Computed values

Si(100)-(2×1):Cl with Cl–Si–Si–Cl dimers, surface Si atom (bonded to Cl and 2 Si, and to B of the adsorbate; 1.8 Å below the adsorbate-free surface's top heavy atom) beside reacted BH3 (inserted into a surface Si-Si bond), adsorbate coverage of 0.85 per nm² | r2SCAN ΔSCF on r2SCAN+rVV10 geometries (remark: its lab check passed, but had no case like this; other products may be lower) | EB(Si 2p3/2) (adsorbate-free surface E_vac = 0, calibrated to one experimental line) 106.75 eV | ΔEB(Si 2p3/2) relative to the substrate line 1.83 eV | initial-state Si 2p3/2 chemical shift referenced to the substrate signal 1.41 eV | final-state (screening) contribution to the Si 2p3/2 binding energy shift from the substrate line 0.42 eV